Simulation summary

| Compound | Space group | Case | Method | Remark | E$_f$ [eV per atom] | measured |
|---|---|---|---|---|---|---|
| Si$_3$As$_4$ | P6$_3$/m | - | PBE+D2 | - | 0.25 | - |
| 3C-silicon carbide | F$\bar{4}$3m | - | PBEsol | doubtful: it includes the strain energy of another functional's geometry | -0.27 | formation enthalpy -62.7 kJ/mol (3C, 298 K) |
| NdVGe3 | P63/mmc | - | PBE | - | -0.50 | - |
| HfW$_3$N$_4$ | Cmmm | - | SevenNet-0 (machine-learned potential) | - | -0.44 | - |
| Ga$_7$NSb$_6$ | R3m | - | PBE | - | 0.01 | - |
| YScGaN$_3$ | Imm2 | - | PBE | doubtful: it includes the strain energy of another functional's geometry | -1.30 | - |
| ReWS$_2$Se$_2$ | P3m1 | - | PBE+D3(BJ) | - | -0.49 | - |
| YSi (yttrium monosilicide) | Pm$\bar{3}$m | - | SevenNet-0 (machine-learned potential) | - | -0.61 | YSi (Cmcm): formation enthalpy -135 kJ/mol, or -0.698 eV/atom (298 K) |
| Bi2ScAlO6 | P-6m2 | - | AM05 | - | -2.18 | - |
| fluorite-type Al$_2$Cu | - | initial space group I4/mmm | SCAN | doubtful: it includes the strain energy of another functional's geometry | -0.26 | Al2Cu (I4/mcm): formation enthalpy -9.75 kcal/mol (298 K) |
| GeSi$_2$P$_4$ | P2$_1$/m | - | PBEsol | - | 0.14 | - |
| Rb2Cu2SeTe | P4mm | - | PET-OMAD-S (machine-learned potential) | - | -0.51 | - |
| 4Hb-TaS2 | P63/mmc | - | PBE+D3(BJ) | - | -1.17 | TaS2 (phase not stated): formation enthalpy -354 kJ/mol (298.15 K) |
| TiMoN$_2$ | P$\bar{3}$m1 | - | PW91 | doubtful: it includes the strain energy of another functional's geometry | -0.99 | - |
| NbZrSi2O8 | I-4m2 | - | PBEsol | - | -2.93 | - |
| MgYAuIn | F-43m | - | PBE | - | -0.57 | - |